Calculated properties

Ga2B2N2SbAs (No. 8) by r2SCAN → volume 13.9 A^3/atom
GeS2 (P42/nmc) by MS0 (remark: doubtful: it includes the strain energy of another functional's geometry) → ΔE (vs. I-42d phase) 37.16 meV per atom
ScCu2In3 (No. 191) by HSE06 → C33 142.3 GPa, C44 39.13 GPa, VRH Poisson's ratio 0.301, aggregate compressional wave velocity VP 4.123 km s⁻¹, S-wave velocity of the polycrystalline material 2.198 km s⁻¹, elastic Debye temperature θD 269.2 K
PtAg5 (P-6m2) by PET-MAD-S 1.6 (machine-learned potential) → volume 16.9 A^3/atom
Sr3ZnO4 (No. 121) by PET-MAD-S 1.6 (machine-learned potential) → volume 16.5 A^3/atom
Ti4Pd (No. 139) by optB86b-vdW (remark: doubtful: it includes the strain energy of another functional's geometry) → E_f -0.24 eV atom⁻¹
Ti6TaMoGe4 (No. 12) by PBEsol → lowest Γ-point phonon frequency excluding acoustic modes (imaginary reported as negative) 99.60 cm-1
Y2ScAlN4 (Pmmm) by MACE-MPA-0+D3(BJ) (machine-learned potential) → E_f -1.54 eV atom⁻¹
CsRbIn2Cl6 (No. 8) by PET-OMAD-S+D3(BJ) (machine-learned potential) → volume 32.6 A^3/atom
CsRbLiInH6 (No. 156) by PBEsol → bulk modulus B0 18 GPa
NaAuGeSe2 (P2/c) by AM05 → calculated band gap 0.81 eV
elemental fluorine (No. 166), at 1.5 GPa by PBEsol+D3 → lowest Γ-point phonon frequency excluding acoustic modes (imaginary reported as negative) 56.84 cm-1